Task: estimate the SevenNet-l3i5 (machine-learned potential) result for Fe<sub>2</sub>PtCo [Pmmm, No. 47].
Answer: G<sub>VRH</sub> 87.80 GPa, Young's modulus (Voigt–Reuss–Hill average) 235.6 GPa, Poisson's ratio (Hill) 0.342, longitudinal sound speed in the polycrystalline material 5.466 km/s, aggregate shear-wave velocity V<sub>S</sub> 2.681 km/s and Debye characteristic temperature from elastic data 387.0 K

Task: estimate the vdW-DF result for wurtzite magnesia [P6<sub>3</sub>mc, No. 186] ((11-20)-plane biaxial strain: -1.5%).
Answer: elastic strain energy 2.689 meV atom⁻¹ and average in-plane stress (tensile positive) -2.201 GPa

Q: What does BLYP give for NbSi4C5 [I-4m2] (+1% uniaxial strain along [001])?
A: The density of states within about 0.2 eV of the Fermi energy is 0.354 states/eV per atom.

Task: estimate the LDA result for In5PAs4 [I-4] (-3% uniaxial strain along [100], other dimensions held).
Answer: mean NN distance 2.541 Å, minimum first-shell distance around P 2.503 Å and longest P–X distance (X = first-shell neighbor) 2.509 Å

Task: estimate the PBE result for lanthanum yttriate [Cm, No. 8].
Answer: calculated lowest direct bandgap 3.667 eV

Q: What does LDA give for Ag<sub>2</sub>GaVTe<sub>4</sub> [I-4, No. 82] (ε = +3% along [001], all other strain components zero)?
A: The calculated energy band gap is 0.00 eV.

Task: estimate the PBEsol result for Mn2NiAuSb2 [R3m] (at 4 GPa).
Answer: lattice constant a 4.229 Å, lattice constant c 21.11 Å, mass density 9.279 g/cm³, mean NN distance 2.520 Å, minimum first-shell distance around Mn 2.444 Å and longest Mn–X distance (X = first-shell neighbor) 2.950 Å

Task: estimate the PBEsol result for Li<sub>2</sub>CoNiO<sub>4</sub> [Imma, No. 74] (starting from Imma polymorph 1).
Answer: lattice constant a 5.605 Å, b lattice parameter 5.635 Å, lattice constant c 8.190 Å, mass density 5.020 g/cm³, mean NN distance 1.939 Å and minimum distance from Ni to any other atom 1.915 Å